First-principles data

Q: What does HSE06 give for the (110) surface of YAgCuIn (space group F-43m) (7.1 Å film) (remark: doubtful: it includes the strain energy of another functional's geometry)?
A: The surface formation energy is 1.16 J/m2.

Q: What does SevenNet-0 (machine-learned potential) give for the (100) surface of TlNbOF4 (space group C2) (4.6 Å film)?
A: The surface formation energy is 0.18 J/m2.

Q: What does HSE03 give for the (101) surface of Sc2Ge (space group P4/nmm) (10.6 Å film) (remark: doubtful: it includes the strain energy of another functional's geometry)?
A: The surface formation energy is 1.67 J/m2.

Task: estimate the r²SCAN result for the (001) surface of Pd3Cu2 (space group P4/mmm) (9.0 Å film).
Answer: surface formation energy 1.67 J/m2

Task: estimate the r²SCAN result for the (010) surface of La4N2O3 (space group C2/m) (3.7 Å film).
Answer: surface formation energy 0.86 J/m2

Task: estimate the r2SCAN+SOC result for the (11-20) surface of iridium(III) fluoride (IrF3) (space group R-3c) (4.9 Å film) (remark: doubtful: it includes the strain energy of another functional's geometry).
Answer: surface formation energy 1.31 J/m2

Q: What does r²SCAN give for the (110) surface of Zr3Au (space group P4/mmm) (6.8 Å film)?
A: The surface formation energy is 1.69 J/m2.

Task: estimate the TM result for the (001) surface of WRh3 (space group Pmmn) (14.2 Å film) (remark: doubtful: it includes the strain energy of another functional's geometry).
Answer: surface formation energy 3.03 J/m2

Task: estimate the LDA result for the (001) surface of Bi3GaO6 (space group P2_1/c) (16.2 Å film) (remark: doubtful: it includes the strain energy of another functional's geometry).
Answer: surface formation energy 1.13 J/m2

Task: estimate the HSE06 result for the (100) surface of Y2Cu2Ga (space group C2/c) (9.1 Å film) (remark: doubtful: it includes the strain energy of another functional's geometry).
Answer: surface formation energy 1.18 J/m2

Q: What does HSE06 give for the (001) surface of Sc4FeTe (space group C2/c) (7.6 Å film) (remark: doubtful: it includes the strain energy of another functional's geometry)?
A: The surface formation energy is 1.27 J/m2.

Q: What does HISS give for the (10-11) surface of HfAuN (space group R-3m) (12.1 Å film) (remark: doubtful: it includes the strain energy of another functional's geometry)?
A: The surface formation energy is 1.28 J/m2.

Task: estimate the r2SCAN+rVV10 result for the (010) surface of Pb2CdS2Se (space group P1) (4.2 Å film).
Answer: surface formation energy 0.33 J/m2

Q: What does PET-OMat-S (machine-learned potential) give for the (101) surface of PdZnIn4 (space group P4/mmm) (11.1 Å film)?
A: The surface formation energy is 0.47 J/m2.

Q: What does HSE06 give for the (110) surface of CuI2Br (space group P2_1/m) (11.2 Å film) (remark: doubtful: it includes the strain energy of another functional's geometry)?
A: The surface formation energy is 0.21 J/m2.

Task: estimate the HSE06 result for the (100) surface of Mg2V3O8 (space group C2/m) (9.8 Å film) (remark: doubtful: the cell isn't fully relaxed).
Answer: surface formation energy 0.88 J/m2

Q: What does LDA give for the (100) surface of YMn2PN (space group Cmcm) (3.6 Å film) (remark: doubtful: it includes the strain energy of another functional's geometry)?
A: The surface formation energy is 2.43 J/m2.

Task: estimate the PBEsol result for the (001) surface of ZrCuGe (space group Pnma) (14.6 Å film).
Answer: surface formation energy 2.28 J/m2

Q: What does PET-OMat-S (machine-learned potential) give for the (10-11) surface of AlB2-type hafnium diboride (19.2 Å film)?
A: The surface formation energy is 2.73 J/m2.

Q: What does LDA give for the (110) surface of VPdAu (space group I4mm) (7.8 Å film) (remark: doubtful: it includes the strain energy of another functional's geometry)?
A: The surface formation energy is 2.31 J/m2.

Task: estimate the PET-OMAD-S (machine-learned potential) result for the (010) surface of AgTl3Te2 (space group P2_1/c) (11.1 Å film).
Answer: surface formation energy 0.33 J/m2

Q: What does PET-OMat-S (machine-learned potential) give for the (100) surface of SrIrPdGa2 (space group P4/nmm) (4.3 Å film)?
A: The surface formation energy is 0.75 J/m2.

Task: estimate the HISS result for the (11-20) surface of MgY2GeO6 (space group R-3) (5.4 Å film) (remark: doubtful: it includes the strain energy of another functional's geometry).
Answer: surface formation energy 1.18 J/m2

Q: What does LDA give for the (11-20) surface of anti-CdCl2-type cesium monoxide (10.3 Å film) (remark: doubtful: it includes the strain energy of another functional's geometry)?
A: The surface formation energy is 0.28 J/m2.

Q: What does r²SCAN give for the (11-20) surface of LaHg2 (space group P6/mmm) (12.5 Å film)?
A: The surface formation energy is 0.92 J/m2.

Q: What does r²SCAN give for the (100) surface of ordered Ga0.6Al0.4As (space group I-4m2) (6.0 Å film)?
A: The surface formation energy is 0.83 J/m2.

Task: estimate the rigid-ion Morse (force field) result for the (001) surface of aluminium oxide (Al2O3) (space group C2/c) (11.6 Å film).
Answer: surface formation energy 1.87 J/m2
When Al2O3 (phase not stated) is measured, the mean surface energy is 0.905 J/m² (polycrystal).

Task: estimate the r²SCAN result for the (101) surface of VW4Si3 (space group I4/mcm) (10.7 Å film).
Answer: surface formation energy 2.55 J/m2

Task: estimate the r²SCAN result for the (0001) surface of La2Pd6B (space group P-3m1) (5.3 Å film).
Answer: surface formation energy 0.83 J/m2

Task: estimate the HSE06 result for the (010) surface of CaGa4 (space group C2/m) (9.1 Å film) (remark: doubtful: it includes the strain energy of another functional's geometry).
Answer: surface formation energy 0.92 J/m2

Task: estimate the MACE-MPA-0 (machine-learned potential) result for the (111) surface of Ni6BSn2 (space group Fm-3m) (4.3 Å film).
Answer: surface formation energy 1.23 J/m2

Task: estimate the WC result for the (001) surface of gallium(II) oxide (GaO) (space group P4_12_12) (11.2 Å film) (remark: doubtful: it includes the strain energy of another functional's geometry).
Answer: surface formation energy 1.64 J/m2